| Formula | Space group | Case | Functional | Result | observed |
|---|---|---|---|---|---|
| NH4PI4 | P-1 | - | r2SCAN+D4 | density 3.49 g/cm³; energy above competing phases 38 meV/atom | - |
| tetragonal Li₃FeO₄ | I4̄2m | - | r2SCAN+U | density 2.81 g/cm³; energy above competing phases 135 meV/atom | - |
| rhombohedral BiZrO₃F₃ | R3 | spin polarization neglected | r2SCAN meta-GGA | density 5.44 g/cm³; cohesive energy 4.83 eV/atom | - |
| LiMnF3 | R3 | - | r2SCAN meta-GGA | density 3.52 g/cm³; energy above competing phases 40 meV/atom; cohesive energy 4.45 eV/atom | - |
| La2Rh3Si | R-3m | no spin | r2SCAN meta-GGA | density 9.18 g/cm³; cohesive energy 5.73 eV/atom; states at Fermi level 0.457 per eV per atom | - |
| tetragonal MnPdGa₄ | P4₂/mmc | - | r2SCAN meta-GGA | density 7.48 g/cm³; energy above competing phases 40 meV/atom; cohesive energy 3.40 eV/atom; states at Fermi level 0.32 per eV per atom | - |
| hexagonal La₃NbSb₅ | P6₃/mcm | - | DFT (PBE) | density 7.38 g/cm³; energy above competing phases 25 meV/atom; cohesive energy 4.60 eV/atom; states at Fermi level 0.58 per eV per atom | - |
| rhombohedral KSiO(OH)₃ | R3 | - | r2SCAN+rVV10 | density 2.18 g/cm³; cohesive energy 4.58 eV/atom | - |
| Sr2Rh3Ga | P63/mmc | - | r2SCAN meta-GGA | density 7.95 g/cm³; cohesive energy 4.22 eV/atom; states at Fermi level 0.40 per eV per atom | - |
| tetragonal Cs₄Pb₄Sn₅ | I4mm | - | r2SCAN meta-GGA | density 5.32 g/cm³; energy above competing phases 6 meV/atom; cohesive energy 2.64 eV/atom | - |
| cubic Hf₃ZnN | Pm3̄m | - | DFT (PBE) | density 12.03 g/cm³; cohesive energy 5.84 eV/atom; states at Fermi level 0.51 per eV per atom | - |
| KNaAg3F5 | I4mm | - | r2SCAN+U | density 5.27 g/cm³ | - |
| tetragonal Ba₃Nb₄O₁₃ | I4/mmm | - | r2SCAN meta-GGA | density 5.84 g/cm³; energy above competing phases 103 meV/atom; cohesive energy 6.49 eV/atom | - |
| rhombohedral YZnPO | R3̄m | - | r2SCAN meta-GGA | density 5.09 g/cm³; energy above competing phases -39 meV/atom; cohesive energy 5.04 eV/atom | - |
| monoclinic Sr₃MoO₆ | P2₁/c | - | r2SCAN meta-GGA | density 5.14 g/cm³; cohesive energy 5.67 eV/atom | - |
| K2ThF6 | P-62m | - | r2SCAN meta-GGA | density 4.95 g/cm³; energy above competing phases -28 meV/atom; cohesive energy 5.33 eV/atom | density 4910 kg/m³ (hexagonal) |